Simulation summary

[r²SCAN molecular dynamics] Cu(100), with half a layer of Cl in fourfold hollows (c(2×2)), recoil ejection of CuCl from the surface, outward normal recoil on the CuCl moiety as a whole, bridging ligands shared with neighbours included, surface coordination 8 Cu-Cu/1 Cu-Cl/3 Cl-Cu, Cu 1.66 Å down from the highest atom, 1.01 nm² surface cell, 0 K, 6.222 eV, one trajectory: restoring force on the CuCl group at t = 134.57 fs = 0.93 eV/Å, restoring force on the CuCl group at t = 162.53 fs = 0.92 eV/Å, restoring force on the CuCl group at t = 194.78 fs = 1.24 eV/Å, restoring force on the CuCl group at t = 236.71 fs = 0.74 eV/Å, restoring force on the CuCl group at t = 294.49 fs = 0.22 eV/Å